First-principles data

## hexagonal Mn3Cu4Ge2 (space group No. 189)
GGA-PBEsol results
transverse speed of sound in a polycrystal: 2.769 km/s
elastic Debye temperature: 397.5 K

## monoclinic Ta2MnFe7Cd2 (space group No. 6)
MACE-MPA-0 (machine-learned potential) results
transverse speed of sound in a polycrystal: 2.700 km/s
elastic Debye temperature: 376.6 K